Computed values

With scalar-relativistic r2SCAN, we obtain for an isolated neutral O–Re atom pair (lowest-energy electronic solution found, vs. two non-interacting atoms) (remark: not checked against measurements; lacks spin-orbit coupling, which matters here) an interatomic potential energy U(r) at r = 0.8 Å of 145.1 eV, an interatomic potential energy U(r) at r = 0.9 Å of 80.72 eV, an interatomic potential energy U(r) at r = 1 Å of 44.22 eV, an interatomic potential energy U(r) at r = 1.1 Å of 22.24 eV, an interatomic potential energy U(r) at r = 1.2 Å of 9.124 eV and an interatomic potential energy U(r) at r = 1.3 Å of 1.466 eV.
With r²SCAN, we obtain for a single Ca interstitial in amorphous sp² BN (q = +2, ensemble mean over amorphous models, lowest-energy site in each) (remark: this method missed its lab check; the glass is a bond-switching model) a distance between Ca and the closest atom of 2.36 Å.
Calculations on the unimolecular decomposition of SeHI(g) to SeH(g) and I(g) with CCSD(T)//ωB97X-D3(BJ) (remark: not checked against measurements) yield a bond strength (BDE, 0 K) of 1.66 eV.
Calculations on NH₃-promoted Si–N hydrolysis of the silicon nitride model cluster Si(NH₂)₃-NHSiH₃ in water (extra explicit waters: 3, etchant: 1 M, mechanism: associative) with r2SCAN-D4/SMD//B3LYP-D4 (remark: this method missed its lab check; in ωB97M-V/SMD it lies below a neighboring minimum, so is no barrier from that side) yield a G_rel of the Si–O bond-forming, H-transfer transition state TS1 (25 °C, zero at separated reactants) of 49.0 kJ mol⁻¹.
Calculations on the dissociation of gaseous C₂HF₃⁻ into CF₂⁻ and CHF (parent molecule: trifluoroethylene) with ωB97M-V//ωB97X-D3(BJ) (remark: not checked against measurements; the ion is at best metastable) yield a dissociation energy D_0 of 3.77 eV.
Calculations on the reaction Rh(acac)(CO)2* + H* → Rh(CO)2* + Hacac* on Rh(211) (Hacac: acetylacetone (enol), acac: acetylacetonate) with optB88-vdW//rev-vdW-DF2 (remark: this method puts whole depositions too far uphill) yield a reaction energy at infinite separation of the adsorbed species of 0.05 eV.
Calculations on In-doped polar orthorhombic HfO₂ (Pca2₁) with In on 6.25% of cation sites and charge-compensating vacancies on 1.56% of O sites (fully relaxed Hf₃₀In₂O₆₃ supercell, one special quasi-random structure) with r2SCAN+rVV10 (remark: not checked against measurements) yield an isotropic aggregate bulk modulus, (K_V + K_R)/2 of 225 GPa and a VRH shear modulus of 112 GPa.
Calculations on the reaction Ru(chd)(CO)3 → Ru(chd)(CO)3* (between the inhibitors; Ru(chd)(CO)3 = tricarbonyl(1,3-cyclohexadiene)ruthenium) at a full inhibitor layer of butanal (bound by butanal → C4H7O* + ½ H2; 3.8 per nm²), less one molecule per cell, on bare Ru(0001) (1.57 nm² cell) with optB88-vdW//r2SCAN+rVV10 (remark: not checked against measurements; the inhibitors move aside, over an unknown barrier; the top may be a constrained point on the way into the layer) yield a transition-state energy relative to the separated reactants of -0.05 eV and an activation barrier relative to the adsorbed state of 0.82 eV.
With PBEsol + Boltzmann transport with a constant mean free path, we obtain for ZrOsSi (Pnma) (structure optimized with r2SCAN, axes chosen so that c > a > b) (remark: the same calculation in r2SCAN missed its lab check; it has a gap, or nearly one, in some functional, so may be no metal; a component's sign depends on the scattering that is assumed) an ordinary Hall effect (OHE) coefficient in a weak a-axis magnetic field at 295 K (negative for electrons) of 39.7 ×10⁻¹⁰ m³/C, an ordinary R_H at 295 K (H ∥ b, low-field limit, negative if electron-like) of 21.9 ×10⁻¹⁰ m³/C, a low-field ordinary Hall coefficient R_H at 295 K for B ∥ c of -4.30 ×10⁻¹⁰ m³/C and a direction-averaged initial slope dρ_H/dB of the ordinary Hall resistivity at 295 K (negative if electron-like) of 19.1 ×10⁻¹⁰ m³/C.
With r²SCAN, we obtain for 3C-SiC (F-43m) with As on 6.25% of the C sites (3.0×10²¹ cm⁻³) (periodic array of neutral dopants, at the undoped r2SCAN lattice, no spin-orbit coupling) (remark: not checked against measurements) a band velocity at the Fermi surface normalized to the undoped band's (corrected for the dopant array's band folding) of 1.02, a band-unfolding weight on the Fermi surface of 82 %, a proportion of the band's wavefunction weight on As sites at E = E_F of 4.9 % and a contribution of the replaced host atom to the band at the Fermi surface before doping of 1.5 %.
Calculations on the gas-phase ligand exchange Cu(Me-amd) + AlCl3 → CuCl + Al(Me-amd)Cl2 (Me-amd: N,N'-dimethylacetamidinate) with ωB97X-D3(BJ) yield an entropy of the singlet transition state for step 2 of 2 relative to the separated reactants at 298 K and 1 bar of -188.8 J/(mol K) and a zero-point vibrational energy (ZPVE) of the transition state relative to the separated reactants for singlet step 2 of 2 of 5.9 kJ mol⁻¹.
Calculations on an isolated neutral Ga–Rb atom pair (lowest-energy electronic solution found, vs. two non-interacting atoms) with scalar-relativistic ωB97M-V (remark: not checked against measurements) yield an interatomic potential energy U(r) at r = 1.2 Å of 61.54 eV, an interatomic potential energy U(r) at r = 1.3 Å of 42.23 eV, an interatomic potential energy U(r) at r = 1.4 Å of 29.25 eV, an interatomic potential energy U(r) at r = 1.5 Å of 20.46 eV, an interatomic potential energy U(r) at r = 1.6 Å of 14.47 eV and an interatomic potential energy U(r) at r = 1.8 Å of 7.418 eV.